First-principles data

Tl2MgNiAl10F36 (P3m1) by r2SCAN (remark: the magnetic order is undecided) => largest local moment 1.74 μB, μ_0M_s 0.03 T, energy of the lowest non-ferromagnetic order relative to the ferromagnetic state 0.0 meV per magnetic atom
La4Ir6O19 (I23) by r2SCAN (remark: the magnetic order is undecided) => largest local moment 0.62 μB, μ_0M_s 0.06 T, energy of the lowest non-ferromagnetic order relative to the ferromagnetic state -8 meV per magnetic atom
Ni3WO6 (R3) by r2SCAN+U => largest local moment 1.68 μB, μ_0M_s 0.00 T, energy of the lowest non-ferromagnetic order relative to the ferromagnetic state -7 meV per magnetic atom
Cu3CdO4 (Pm-3n) by r2SCAN+U => largest local moment 0.60 μB, μ_0M_s 0.00 T, energy of the lowest non-ferromagnetic order relative to the ferromagnetic state -70 meV per magnetic atom
TiVO4 (Cm) by r2SCAN+U => largest local moment 0.76 μB, μ_0M_s 0.17 T, energy of the lowest non-ferromagnetic order relative to the ferromagnetic state 2 meV per magnetic atom
BaMoO3 (P4/mmm) by r2SCAN+U => largest local moment 1.04 μB, μ_0M_s 0.00 T, energy of the lowest non-ferromagnetic order relative to the ferromagnetic state -134 meV per magnetic atom
Mo2C8O2NCl4 (Amm2) by r2SCAN+rVV10 (remark: the magnetic order is undecided) => largest local moment 0.08 μB, μ_0M_s 0.02 T, Fermi-level spin polarization magnitude 0.00 %, energy of the lowest non-ferromagnetic order relative to the ferromagnetic state 3 meV per magnetic atom
CaN4 (Pnma) by r2SCAN => largest local moment 0.19 μB, μ_0M_s 0.00 T, energy of the lowest non-ferromagnetic order relative to the ferromagnetic state -28 meV per magnetic atom
TaSi2N4 (P6_3/mmc) by r2SCAN => largest local moment 0.28 μB, μ_0M_s 0.00 T, energy of the lowest non-ferromagnetic order relative to the ferromagnetic state -47 meV per magnetic atom
MgCo2MnO6 (R3) by r2SCAN+U => largest local moment 2.64 μB, μ_0M_s 0.00 T, energy of the lowest non-ferromagnetic order relative to the ferromagnetic state -8.5 meV per magnetic atom
Ru3V2O10 (P4_2/mnm) by r2SCAN => largest local moment 0.85 μB, μ_0M_s 0.00 T, Fermi-level spin polarization magnitude 78 %
NiPtO3 (R3c) by r2SCAN+U => largest local moment 1.66 μB, μ_0M_s 0.00 T, energy of the lowest non-ferromagnetic order relative to the ferromagnetic state -19 meV per magnetic atom
BiNi2ScO6 (R3) by r2SCAN+U => largest local moment 1.68 μB, μ_0M_s 0.00 T, energy of the lowest non-ferromagnetic order relative to the ferromagnetic state -27 meV per magnetic atom
Ba4CrHfMo2O12 (R-3m) by r2SCAN => largest local moment 2.26 μB, μ_0M_s 0.00 T, Fermi-level spin polarization magnitude 100 %
Ti3Te (Pm-3n) by r2SCAN+rVV10 (remark: the magnetic order is undecided) => largest local moment 0.32 μB, μ_0M_s 0.23 T, Fermi-level spin polarization magnitude 26 %, energy of the lowest non-ferromagnetic order relative to the ferromagnetic state 1.2 meV per magnetic atom
MnAl3Sb3Se (R3m) by HSE06 => largest local moment 4.48 μB, μ_0M_s 0.00 T, energy of the lowest non-ferromagnetic order relative to the ferromagnetic state -22.1 meV per magnetic atom
Ba5Nb5O14 (P2/m) by r2SCAN => largest local moment 0.43 μB, μ_0M_s 0.00 T, Fermi-level spin polarization magnitude 0.00 %, energy of the lowest non-ferromagnetic order relative to the ferromagnetic state -12 meV per magnetic atom
Lu2CN (R-3m) by r2SCAN (remark: the magnetic order is undecided) => largest local moment 0.34 μB, μ_0M_s 0.10 T, Fermi-level spin polarization magnitude 10 %, energy of the lowest non-ferromagnetic order relative to the ferromagnetic state 3 meV per magnetic atom
CrGeRuO6 (P4_2nm) by r2SCANh => largest local moment 2.31 μB, μ_0M_s 0.00 T
Mg2CoH6 (Fm-3m) by r2SCAN (remark: the magnetic order is undecided) => largest local moment 0.41 μB, μ_0M_s 0.11 T, Fermi-level spin polarization magnitude 11 %, energy of the lowest non-ferromagnetic order relative to the ferromagnetic state 2 meV per magnetic atom
TiAuAl (P63/mmc) by r2SCAN => largest local moment 0.82 μB, energy of the lowest non-ferromagnetic order relative to the ferromagnetic state -15 meV per magnetic atom
NiPd4O5 (Cccm) by r2SCAN+U => largest local moment 1.60 μB, μ_0M_s 0.00 T, Fermi-level spin polarization magnitude 0.00 %, energy of the lowest non-ferromagnetic order relative to the ferromagnetic state -7 meV per magnetic atom
Ge2IrO6 (P4_2/mnm) by r2SCAN (remark: the magnetic order is undecided) => largest local moment 0.46 μB, μ_0M_s 0.00 T, energy of the lowest non-ferromagnetic order relative to the ferromagnetic state -1 meV per magnetic atom
La6BiO12 (R-3) by r2SCAN => largest local moment 0.16 μB, μ_0M_s 0.04 T, Fermi-level spin polarization magnitude 99 %, energy of the lowest non-ferromagnetic order relative to the ferromagnetic state 11 meV per magnetic atom